Task: estimate the r2SCAN+rVV10 result for Tl₅SrTiNbSe₈ in P2₁, #4.
Answer: elastic shear modulus 8 GPa and E 21 GPa

Task: estimate the HSE result for SrCaYInTe₄ in P2/m, #10.
Answer: calculated energy gap 1.2 eV

Q: What does HSE06 with independent particles give for Ca₂CuZn₂P₃ in P6₃/mmc, #194 (wavelength: 248)?
A: The α_HSE06(248 nm) is 114.77 per μm and the electronic dielectric constant ε_∞ (HSE06, IPA) is 8.95.

Q: What does r2SCAN, with independent particles give for Y₃Re₅In in P6₃/mmc, #194?
A: The thin-film extinction coefficient (k) at λ = 365 nm is 2.80 and the thin-film refractive index (n) at λ = 365 nm is 2.39.

Q: What does r²SCAN give for the (010) surface plane of Cs₂GeO₃ in C2/m, #12?
A: The surface formation energy is 0.2 J/m².

Task: estimate the r2SCAN+rVV10 result for GaGeSiP in Cc, #9.
Answer: net magnetic moment μ 0.0 μB/atom

Task: estimate the strained cells' levels (r2SCAN, without spin-orbit coupling) result for BiIrTe in P2₁3, #198 (temperature: 600, bands: hse06, carriers: holes, doping: 19).
Answer: hole deformation potential Ξ_h 1.6 eV

Task: estimate the G₀W₀@r2SCAN, with spin-orbit coupling where it matters, at 300 K result for BeGa₂S₄ in I4̄, #82.
Answer: G0W0 hole density-of-states effective mass 1.37 m₀

Q: What does r2SCAN+rVV10 give for PbAl2Te4 in I422?
A: The net magnetic moment μ is 0.0 μB/atom.

Task: estimate the r2SCAN+rVV10 result for KBeBAs₂ in I4̄m2, #119.
Answer: volume 18 Å³ per atom

Q: What does r2SCAN+rVV10 give for HgWSe2 in P-6m2?
A: The volume is 23 Å³ per atom.

Task: estimate the r²SCAN result for the (202̄3) surface plane of TiMoC₂ in P6₃/mmc, #194.
Answer: surface formation energy 3.0 J/m²

Q: What does r2SCAN, from the Fermi surface give for SrNiH3 in Pm-3m?
A: The average Drude plasma frequency is 4.92 eV.

Task: estimate the G₀W₀@r2SCAN result for Hf2CN in R-3m.
Answer: inelastic lifetime τ of 2 eV electrons in the G0W0 approximation 9.5 fs, electron λ_inel (2 eV, G₀W₀) 9.5 nm, electron λ_inel (5 eV, G₀W₀) 1.5 nm, quasihole lifetime at 2 eV from one-shot GW 21.6 fs and hole IMFP at 2 eV (G0W0) 14.5 nm

Q: What does r²SCAN give for Co₃PtH₂ in R3̄m, #166?
A: The bulk modulus B is 224 GPa.

Task: estimate the Boltzmann equation in r2SCAN result for VS in P6₃/mmc, #194 (remark: without scattering by spins).
Answer: κ_L,max/κ_L,min at room temperature (r2SCAN, BTE) 1.50, smallest eigenvalue of the κ_L tensor at room temperature (r2SCAN-BTE) 16.10 W m-1 K-1 and orientation-averaged phonon thermal conductivity at room temperature from r²SCAN Boltzmann transport calculations 19.13 W m-1 K-1

Task: estimate the Boltzmann equation in r2SCAN+rVV10, with Cd's mass set to 200.6 result for Hg₂CdZnS₄ in I4̄2m, #121 (temperature: 300, mass of: Cd, mass: 200.6).
Answer: κ_l,avg (300 K, BTE, r2SCAN, mass of one element modified) 0.73 W m-1 K-1, largest principal value of the r2SCAN BTE lattice thermal conductivity tensor at room temperature with the mass of one element artificially altered 0.81 W m-1 K-1, lowest directional κ_L at room temperature (r2SCAN, phonon BTE, mass of one element altered) 0.57 W m-1 K-1, κ_L,max/κ_L,min at room temperature (r²SCAN, BTE, mass of one element modified) 1.43, isotopically pure average lattice thermal conductivity at room temperature (r2SCAN, BTE, one element's mass changed) 0.74 W m-1 K-1 and r²SCAN BTE mode-averaged phonon linewidth normalized by frequency at room temperature with mass substitution on one element 4.16 %

Q: What does r²SCAN give for Zn₃GaO₄ in I4̄2m, #121?
A: The r2SCAN λ⟨ω²⟩ with spin-orbit correction where applied is 541 meV² and the r2SCAN logarithmically averaged phonon energy ħω_log, with the spin-orbit coupling correction if any is 32.4 meV.

Q: What does r²SCAN give for the (02-21) surface of Na3VMn6Ga2As8 in P-3m1?
A: The surface formation energy is 0.8 J/m².

Q: What does r²SCAN give for ErCoSi in Pnma?
A: The elastic shear modulus is 68 GPa and the E is 168 GPa.

Task: estimate the r²SCAN result for Ti4CP3 in P-3m1 (spin-orbit: if heavy).
Answer: logarithmic average phonon frequency ω_log 32.8 meV and r2SCAN λ⟨ω²⟩ with spin-orbit correction where applied 412 meV²

Q: What does r2SCAN, intrinsic part, bands filled at 300 K give for PtAlO2 in R-3m?
A: The collinear spin Hall conductivity from r2SCAN with spins parallel to the spin current is 530 ħ/e S/cm and the spin Hall conductivity (r2SCAN) is 354 ħ/e S/cm.

Q: What does r²SCAN give for the (100) surface plane of Be₂GeO₄ in I4̄, #82?
A: The ionization potential (IP) is 7.8 eV.

Task: estimate the r2SCAN, with independent particles result for La4Al3O10 in I4/mmm.
Answer: thin-film extinction coefficient (k) at λ = 365 nm 0.19 and thin-film refractive index (n) at λ = 365 nm 2.03